DFT results

- manganese monosilicide (MnSi) (space group Pm-3m): LDA enthalpy of formation -0.46 eV atom⁻¹; vs expt.: MnSi (P213): formation enthalpy -60 kJ/mol
- HfPt3Si4 (space group Pm), using the HfNi3Si4 cell parameters: PBEsol computed energy gap 0.00 eV
- Nb2N (space group I41/amd): PET-OMat-S (machine-learned potential) average volume per atom 14.0 Å^3/atom
- KAlTe2 (space group C2/c): HSE06 computed direct band gap 3.122 eV, Voigt–Reuss–Hill shear modulus 6.47 GPa, Young's modulus E in the Hill approximation 16.41 GPa, Voigt-Reuss-Hill Poisson ratio ν_VRH 0.269, longitudinal sound speed in the polycrystalline material 2.407 km s⁻¹, aggregate shear-wave velocity VS 1.354 km s⁻¹